Calculated properties

pyrrole adsorbed on bare monoclinic ZrO2(-111), associative (non-dissociative) adsorption at 0.75 nm⁻² / r2SCAN+rVV10 / shortest adsorbate–surface C–Zr distance: 2.98 Å / d_min(H···O) for N-H···O hydrogen bonds donated by the adsorbate: 1.76 Å / largest-magnitude change in N-H bond length on adsorption (signed): 0.030 Å / largest Δr(C–C) upon adsorption: 0.015 Å / largest-magnitude change in C-N bond length on adsorption (signed): -0.012 Å